{"compound": "KBa₂PCl₂", "space_group": "P6₃/mmc, #194", "method": "r2SCAN+rVV10", "cell volume per atom [Å3/atom]": 34.0}
{"compound": "MnTiO₄", "space_group": "Cmmm, #65", "method": "DFT-r2SCAN", "cell volume per atom [Å3/atom]": 9.8}
{"compound": "Ag₂GaBO₄", "space_group": "Pc, #7", "method": "DFT-r2SCAN", "mass density [g/cm³]": 6.60, "formation energy with respect to competing phases [meV/atom]": 89, "cohesive energy Ec [eV atom⁻¹]": 4.70}
{"compound": "IrSbP", "space_group": "P2₁, #4", "method": "r2SCAN+rVV10", "cell volume per atom [Å3/atom]": 18.5}
{"compound": "Ca₃Al₂Hf₂SiO₁₂", "space_group": "I4₁/acd, #142", "method": "an estimate of Ce³⁺'s light (r2SCAN+U ΔSCF and a learned potential's force constants)", "predicted Stokes shift ΔS of the Ce³⁺ activator [eV]": 0.27, "estimated spectral width of each of the two luminescence bands of trivalent cerium at 300 K [meV]": 222}
{"compound": "ZrRuIr2", "space_group": "P4/mmm", "system": "(101) surface", "method": "DFT-r2SCAN", "surface energy [J/m2]": 2.66}
{"compound": "Pd3Cu", "space_group": "I4/mmm", "system": "(114) surface", "method": "DFT-r2SCAN", "Ead of F using r²SCAN [eV]": 0.13}
{"compound": "Ta₅Ge₃", "space_group": "P4mm, #99", "method": "DFT-r2SCAN", "weighted surface energy of the Wulff shape [J/m2]": 1.40, "Wulff area fraction of the main facet family [%]": 52, "flatness of the equilibrium crystal shape": 2.24, "elongation of the Wulff shape": 1, "sphericity (Wulff construction)": 0.78, "5 nm particle formation energy [eV atom⁻¹]": 0.034}
{"compound": "Li2SrSiO4", "space_group": "Ama2", "method": "DFT-r2SCAN", "net magnetization [μB/atom]": 0.00}
{"compound": "ZnAl₂SnP₄", "space_group": "I-4, #82", "method": "r2SCAN+rVV10", "net magnetization [μB/atom]": 0.00}
{"compound": "Na2Zr7N10", "space_group": "P21/m", "method": "DFT-r2SCAN", "mass density [g/cm³]": 5.46, "formation energy with respect to competing phases [meV/atom]": 39, "cohesive energy Ec [eV atom⁻¹]": 6.36}
{"compound": "HgRhO₂", "space_group": "R-3m, #166", "method": "DFT-PBEsol", "cell volume per atom [Å3/atom]": 14.2}
{"compound": "GdYGaAlO₆", "space_group": "P-1, #2", "method": "DFT-HSE06", "ε(0)": 18.3}
{"compound": "WFeAl₂Si₂", "space_group": "F222, #22", "system": "neutral Fe vacancy defect, Fe-rich", "method": "DFT-r2SCAN", "defect formation energy [eV]": 2.83}
{"compound": "Hf2Zr4AgHg", "space_group": "Pmmm", "system": "(110) surface", "method": "r2SCAN+rVV10", "surface energy [J/m2]": 2.15}
{"compound": "ordered SiSe₀.₅S₁.₅", "space_group": "Cccm, #66", "method": "r2SCAN+rVV10", "ΔEf [eV atom⁻¹]": -0.68}
{"compound": "Sc3AlO6", "space_group": "R-3", "method": "r2SCAN+rVV10", "shear modulus of elasticity [GPa]": 95, "Young's modulus [GPa]": 247}
{"compound": "Re₃Ir", "space_group": "P6₃/mmc, #194", "system": "(10-11) facet", "method": "DFT-r2SCAN", "work function Φ [eV]": 4.64}
{"compound": "ordered Ti₃Sn₀.₀₆₂₅Si₀.₉₃₇₅", "space_group": "P-6m2, #187", "method": "DFT-r2SCAN", "mass density [g/cm³]": 4.72, "formation energy with respect to competing phases [meV/atom]": 61, "cohesive energy Ec [eV atom⁻¹]": 5.11, "electronic density of states at the Fermi level N(EF) [per eV per atom]": 0.82}
{"compound": "ZrPdAgAu", "space_group": "Pmn2₁, #31", "system": "(010) facet", "method": "DFT-r2SCAN", "remark": "on (010), nearest to Zr", "r2SCAN activation energy for dissociation of adsorbed H₂ [eV]": 0.29, "H₂ dissociation TS energy (r2SCAN) [eV]": -0.07}
{"compound": "NiPtO₃", "space_group": "R-3, #148", "method": "r2SCAN+U", "mass density [g/cm³]": 9.47, "formation energy with respect to competing phases [meV/atom]": 10}
{"compound": "NiCuZn₂", "space_group": "P4/mmm, #123", "method": "DFT-r2SCAN", "ΔEf [eV atom⁻¹]": -0.17}
{"compound": "BaTh₂W₆Si₆C₃", "space_group": "P4/mmm, #123", "method": "DFT-r2SCAN", "specific surface energy of the easiest face in its most favourable termination [J/m2]": 0.15, "work function of the most stable termination of the lowest-energy surface [eV]": 2.16}
{"compound": "Y₄Zr₃O₁₂", "space_group": "P-1, #2", "system": "(111) facet", "method": "DFT-r2SCAN", "ionization potential [eV]": 6.34}